Calculated properties

Calculations on orthorhombic MgCu2ZnO4 (Pmmm) with LDA yield an average DOS within approximately ±0.2 eV of the Fermi level of 0.365 states/eV per atom.

Calculations on Ti3Se4Te2 (P-3m1) with LDA yield an average DOS within approximately ±0.2 eV of the Fermi level of 0.424 states/eV per atom.

With PBEsol, we obtain for Fe3Co7 (Amm2) (+1% biaxial strain in the (001) plane) an average DOS within approximately ±0.2 eV of the Fermi level of 1.236 states/eV per atom, a spin polarization near E_F of -46.77 %, a largest on-site spin moment of 2.370 μ_B, a strain energy per atom of 1.877 meV atom⁻¹ and a half-trace of the in-plane stress tensor (compression negative) of 3.038 GPa.

With PBEsol, we obtain for tetragonal PbSiGe2 (P-4m2) (+0.5% isotropic strain within the (001) plane) an average DOS within approximately ±0.2 eV of the Fermi level of 0.088 states/eV per atom, a strain energy per atom of 0.342 meV atom⁻¹ and a half-trace of the in-plane stress tensor (compression negative) of 0.449 GPa.